Simulation summary

Al:ZrO<sub>2</sub>, tetragonal P42/nmc, 6.25% cation-site substitution with 1.56% compensating and 3.12% additional uncompensated O-site vacancies, σ = 0, single SQS configuration, Zr<sub>30</sub>Al<sub>2</sub>O<sub>61</sub>; r2SCAN+rVV10 (remark: not checked against measurements); shortest edge of the pseudocubic cell 5.055 Å; middle edge of the pseudocubic cell 5.055 Å; longest edge of the pseudocubic cell 5.170 Å
antipolar Pbca ZrO<sub>2</sub> co-doped with 6.25% Sc on the cation sublattice and 3.12% F on the anion sublattice, σ = 0, single SQS configuration, Zr<sub>30</sub>Sc<sub>2</sub>O<sub>62</sub>F<sub>2</sub>; LDA (remark: not checked against measurements); shortest edge of the pseudocubic cell 4.983 Å; middle edge of the pseudocubic cell 5.034 Å; longest edge of the pseudocubic cell 5.205 Å
Gd-doped monoclinic Hf<sub>0.5</sub>Zr<sub>0.5</sub>O<sub>2</sub> (P21/c) with Gd on 6.25% of cation sites and charge-compensating vacancies on 1.56% of O sites, epitaxially strained to the (001) plane of the polar phase at +1% biaxial strain, in its own lowest-energy orientation, single Hf<sub>15</sub>Zr<sub>15</sub>Gd<sub>2</sub>O<sub>63</sub> SQS; LDA (remark: not checked against measurements); shortest edge of the pseudocubic cell 5.065 Å; middle edge of the pseudocubic cell 5.216 Å; longest edge of the pseudocubic cell 5.265 Å
t-ZrO<sub>2</sub>:La (P42/nmc) with 6.25% La on the cation sublattice and 1.56% charge-compensating V_O on the O sublattice, epitaxially strained to the (111) plane of the polar phase at +1% biaxial strain, in its own lowest-energy orientation, single Zr<sub>30</sub>La<sub>2</sub>O<sub>63</sub> SQS; LDA (remark: not checked against measurements); shortest edge of the pseudocubic cell 5.088 Å; middle edge of the pseudocubic cell 5.088 Å; longest edge of the pseudocubic cell 5.172 Å
antipolar orthorhombic (Pbca) Hf<sub>0.5</sub>Zr<sub>0.5</sub>O<sub>2</sub> with W on 6.25% of the cation sites and charge-compensating vacancies on 3.12% of the cation sites, σ = 0, single SQS configuration, Zr<sub>15</sub>Hf<sub>14</sub>W<sub>2</sub>O<sub>64</sub>; LDA (remark: not checked against measurements); shortest edge of the pseudocubic cell 4.961 Å; middle edge of the pseudocubic cell 5.002 Å; longest edge of the pseudocubic cell 5.185 Å
Yb-doped monoclinic HfO<sub>2</sub> (P21/c) with Yb on 6.25% of cation sites and charge-compensating vacancies on 1.56% of O sites, σ = 0, single SQS configuration, Hf<sub>30</sub>Yb<sub>2</sub>O<sub>63</sub>; PBEsol (remark: not checked against measurements); shortest edge of the pseudocubic cell 5.114 Å; middle edge of the pseudocubic cell 5.188 Å; longest edge of the pseudocubic cell 5.282 Å
antipolar o-HfO<sub>2</sub> (Pbca) with Si substituted at 9.38% of the cation sites, σ = 0, single SQS configuration, Hf<sub>29</sub>Si<sub>3</sub>O<sub>64</sub>; PBEsol (remark: not checked against measurements); shortest edge of the pseudocubic cell 4.964 Å; middle edge of the pseudocubic cell 5.039 Å; longest edge of the pseudocubic cell 5.171 Å
Y-doped monoclinic HfO<sub>2</sub> (P21/c) with Y on 12.5% of cation sites and charge-compensating vacancies on 3.12% of O sites, σ = 0, single SQS configuration, Hf<sub>28</sub>Y<sub>4</sub>O<sub>62</sub>; LDA; shortest edge of the pseudocubic cell 5.100 Å; middle edge of the pseudocubic cell 5.154 Å; longest edge of the pseudocubic cell 5.249 Å
Sr-doped antipolar orthorhombic Pbca ZrO<sub>2</sub> with 3.12% Sr on the cation sites and 1.56% charge-compensating O vacancies on the O sites, σ = 0, single SQS configuration, Zr<sub>31</sub>SrO<sub>63</sub>; r²SCAN (remark: not checked against measurements); shortest edge of the pseudocubic cell 5.052 Å; middle edge of the pseudocubic cell 5.126 Å; longest edge of the pseudocubic cell 5.283 Å
monoclinic (P21/c) HfO2, clamped to the polar phase's (101) plane at -1% biaxial strain, in its own lowest orientation; LDA (remark: not checked against measurements; the monoclinic phase is strongly distorted); shortest edge of the pseudocubic cell 4.928 Å; middle edge of the pseudocubic cell 5.121 Å; longest edge of the pseudocubic cell 5.421 Å
antipolar orthorhombic (Pbca) HfO2 with Zr on 25% of the cation sites, with the dopants filling adjacent cation planes in turn, normal to the polar phase's c axis, unstrained Hf<sub>24</sub>Zr<sub>8</sub>O<sub>64</sub> supercell; r²SCAN; shortest edge of the pseudocubic cell 5.016 Å; middle edge of the pseudocubic cell 5.071 Å; longest edge of the pseudocubic cell 5.239 Å
monoclinic (P21/c) ZrO2 with La on 6.25% of the cation sites and Nb on 6.25% of the cation sites, stress-free, one quasi-random Zr28La2Nb2O64 cell; PBEsol (remark: not checked against measurements); shortest edge of the pseudocubic cell 5.158 Å; middle edge of the pseudocubic cell 5.238 Å; longest edge of the pseudocubic cell 5.319 Å
Al-doped monoclinic ZrO<sub>2</sub> (P21/c) with Al on 6.25% of cation sites and charge-compensating vacancies on 1.56% of O sites, σ = 0, single SQS configuration, Zr<sub>30</sub>Al<sub>2</sub>O<sub>63</sub>; PBEsol (remark: not checked against measurements); shortest edge of the pseudocubic cell 5.125 Å; middle edge of the pseudocubic cell 5.170 Å; longest edge of the pseudocubic cell 5.297 Å
tetragonal (P42/nmc) Hf0.5Zr0.5O2 with Gd on 12.5% of the cation sites, Ce on 6.25% of the cation sites and compensating vacancies on 3.12% of the O sites, stress-free, one quasi-random Hf13Zr13Gd4Ce2O62 cell; PBEsol (remark: not checked against measurements; the tetragonal cell is distorted, and is tetragonal only on average; nearer to cubic than to tetragonal); shortest edge of the pseudocubic cell 5.135 Å; middle edge of the pseudocubic cell 5.147 Å; longest edge of the pseudocubic cell 5.151 Å
antipolar o-Hf<sub>0.5</sub>Zr<sub>0.5</sub>O<sub>2</sub> (Pbca) with Ge substituted at 6.25% of the cation sites, epitaxially strained to the (001) plane of the polar phase at +1% biaxial strain, in its own lowest-energy orientation, single Hf<sub>15</sub>Zr<sub>15</sub>Ge<sub>2</sub>O<sub>64</sub> SQS; PBEsol (remark: not checked against measurements); shortest edge of the pseudocubic cell 4.946 Å; middle edge of the pseudocubic cell 5.064 Å; longest edge of the pseudocubic cell 5.320 Å
ZrO<sub>2</sub> in the monoclinic P21/c structure, Al content 6.25% of cation sites, oxygen-vacancy content 1.56% compensating and 1.56% uncompensated, per oxygen site, σ = 0, single SQS configuration, Zr<sub>30</sub>Al<sub>2</sub>O<sub>62</sub>; LDA (remark: not checked against measurements); shortest edge of the pseudocubic cell 5.083 Å; middle edge of the pseudocubic cell 5.140 Å; longest edge of the pseudocubic cell 5.228 Å
non-polar orthorhombic (Pbcn) HfO2 with Lu on 3.12% of the cation sites and Nb on 3.12% of the cation sites, stress-free, one quasi-random Hf30LuNbO64 cell; r²SCAN (remark: not checked against measurements); shortest edge of the pseudocubic cell 4.908 Å; middle edge of the pseudocubic cell 5.223 Å; longest edge of the pseudocubic cell 5.742 Å
t-ZrO<sub>2</sub>:In (P42/nmc) with 12.5% In on the cation sublattice and 3.12% charge-compensating V_O on the O sublattice, σ = 0, single SQS configuration, Zr<sub>28</sub>In<sub>4</sub>O<sub>62</sub>; PBEsol (remark: not checked against measurements); shortest edge of the pseudocubic cell 5.079 Å; middle edge of the pseudocubic cell 5.089 Å; longest edge of the pseudocubic cell 5.166 Å
Gd-doped antipolar orthorhombic Pbca ZrO<sub>2</sub> with 6.25% Gd on the cation sites and 1.56% charge-compensating O vacancies on the O sites, epitaxially strained to the (001) plane of the polar phase at -2% biaxial strain, in its own lowest-energy orientation, single Zr<sub>30</sub>Gd<sub>2</sub>O<sub>63</sub> SQS; r2SCAN+rVV10 (remark: not checked against measurements); shortest edge of the pseudocubic cell 4.986 Å; middle edge of the pseudocubic cell 5.171 Å; longest edge of the pseudocubic cell 5.287 Å
t-Hf<sub>0.5</sub>Zr<sub>0.5</sub>O<sub>2</sub>:Ba (P42/nmc) with 3.12% Ba on the cation sublattice and 1.56% charge-compensating V_O on the O sublattice, epitaxially strained to the (001) plane of the polar phase at +2% biaxial strain, in its own lowest-energy orientation, single Zr<sub>16</sub>Hf<sub>15</sub>BaO<sub>63</sub> SQS; LDA (remark: not checked against measurements; the tetragonal cell is distorted, and is tetragonal only on average); shortest edge of the pseudocubic cell 5.024 Å; middle edge of the pseudocubic cell 5.099 Å; longest edge of the pseudocubic cell 5.321 Å
Nb,N-codoped t-Hf<sub>0.5</sub>Zr<sub>0.5</sub>O<sub>2</sub> (P42/nmc) with 12.5% Nb on the cation sublattice and 6.25% N on the anion sublattice, σ = 0, single SQS configuration, Hf<sub>14</sub>Zr<sub>14</sub>Nb<sub>4</sub>O<sub>60</sub>N<sub>4</sub>; LDA (remark: not checked against measurements); shortest edge of the pseudocubic cell 5.012 Å; middle edge of the pseudocubic cell 5.014 Å; longest edge of the pseudocubic cell 5.127 Å
t-ZrO<sub>2</sub>:Y (P42/nmc) with 18.8% Y on the cation sublattice and 4.69% charge-compensating V_O on the O sublattice, σ = 0, single SQS configuration, Zr<sub>26</sub>Y<sub>6</sub>O<sub>61</sub>; r²SCAN (remark: the tetragonal cell has distorted in this method; nearer to cubic than to tetragonal); shortest edge of the pseudocubic cell 5.156 Å; middle edge of the pseudocubic cell 5.158 Å; longest edge of the pseudocubic cell 5.163 Å
t-Hf<sub>0.5</sub>Zr<sub>0.5</sub>O<sub>2</sub>:Sc (P42/nmc) with 12.5% Sc on the cation sublattice and 3.12% charge-compensating V_O on the O sublattice, epitaxially strained to the (111) plane of the polar phase at +2% biaxial strain, in its own lowest-energy orientation, single Hf<sub>14</sub>Zr<sub>14</sub>Sc<sub>4</sub>O<sub>62</sub> SQS; r²SCAN (remark: not checked against measurements; the tetragonal cell is distorted, and is tetragonal only on average); shortest edge of the pseudocubic cell 5.112 Å; middle edge of the pseudocubic cell 5.122 Å; longest edge of the pseudocubic cell 5.195 Å
tetragonal (P42/nmc) Hf0.5Zr0.5O2 with Ge on 3.12% of the cation sites and uncompensated vacancies on 1.56% of the O sites, stress-free, one quasi-random Zr16Hf15GeO63 cell; PBEsol (remark: not checked against measurements; the tetragonal cell is distorted, and is tetragonal only on average); shortest edge of the pseudocubic cell 5.066 Å; middle edge of the pseudocubic cell 5.073 Å; longest edge of the pseudocubic cell 5.175 Å
non-polar Pbcn phase of Hf<sub>0.5</sub>Zr<sub>0.5</sub>O<sub>2</sub> with 12.5% of the cations replaced by Al and 12.5% by Ta, σ = 0, single SQS configuration, Hf<sub>12</sub>Zr<sub>12</sub>Al<sub>4</sub>Ta<sub>4</sub>O<sub>64</sub>; r²SCAN (remark: not checked against measurements); shortest edge of the pseudocubic cell 4.862 Å; middle edge of the pseudocubic cell 5.143 Å; longest edge of the pseudocubic cell 5.665 Å
t-ZrO<sub>2</sub>:Sr (P42/nmc) with 3.12% Sr on the cation sublattice and 1.56% charge-compensating V_O on the O sublattice, epitaxially strained to the (111) plane of the polar phase at 0% biaxial strain, in its own lowest-energy orientation, single Zr<sub>31</sub>SrO<sub>63</sub> SQS; PBEsol (remark: not checked against measurements); shortest edge of the pseudocubic cell 5.091 Å; middle edge of the pseudocubic cell 5.095 Å; longest edge of the pseudocubic cell 5.190 Å
yttrium and niobium co-doped HfO<sub>2</sub>, monoclinic P21/c polymorph, 6.25% and 6.25% of cation sites respectively, σ = 0, single SQS configuration, Hf<sub>28</sub>Y<sub>2</sub>Nb<sub>2</sub>O<sub>64</sub>; HSE06 (remark: not checked against measurements); shortest edge of the pseudocubic cell 5.135 Å; middle edge of the pseudocubic cell 5.181 Å; longest edge of the pseudocubic cell 5.312 Å
tetragonal P42/nmc ZrO<sub>2</sub> with La and V substituting 6.25% and 6.25% of the cations, respectively, σ = 0, single SQS configuration, Zr<sub>28</sub>La<sub>2</sub>V<sub>2</sub>O<sub>64</sub>; HSE06 (remark: not checked against measurements; the tetragonal cell is distorted, and is tetragonal only on average); shortest edge of the pseudocubic cell 5.110 Å; middle edge of the pseudocubic cell 5.140 Å; longest edge of the pseudocubic cell 5.229 Å
antipolar orthorhombic (Pbca) ZrO2 with Y on 12.5% of the cation sites and compensating vacancies on 3.12% of the O sites, with the dopants clustered on neighbouring sites, unstrained Zr<sub>28</sub>Y<sub>4</sub>O<sub>62</sub> supercell; LDA; shortest edge of the pseudocubic cell 5.042 Å; middle edge of the pseudocubic cell 5.096 Å; longest edge of the pseudocubic cell 5.194 Å
antipolar orthorhombic (Pbca) Hf0.5Zr0.5O2 with Ni on 9.38% of the cation sites and compensating vacancies on 4.69% of the O sites, stress-free, one quasi-random Zr15Hf14Ni3O61 cell; LDA (remark: not checked against measurements; an electronic state is unsure); shortest edge of the pseudocubic cell 4.972 Å; middle edge of the pseudocubic cell 5.025 Å; longest edge of the pseudocubic cell 5.139 Å
tetragonal P42/nmc ZrO<sub>2</sub> with Ga and Nb substituting 6.25% and 6.25% of the cations, respectively, σ = 0, single SQS configuration, Zr<sub>28</sub>Ga<sub>2</sub>Nb<sub>2</sub>O<sub>64</sub>; PBEsol (remark: not checked against measurements); shortest edge of the pseudocubic cell 5.049 Å; middle edge of the pseudocubic cell 5.054 Å; longest edge of the pseudocubic cell 5.206 Å
monoclinic (P21/c) ZrO2 with Gd on 3.12% of the cation sites, Sc on 3.12% of the cation sites and compensating vacancies on 1.56% of the O sites, stress-free, one quasi-random Zr30GdScO63 cell; r²SCAN (remark: not checked against measurements); shortest edge of the pseudocubic cell 5.169 Å; middle edge of the pseudocubic cell 5.236 Å; longest edge of the pseudocubic cell 5.329 Å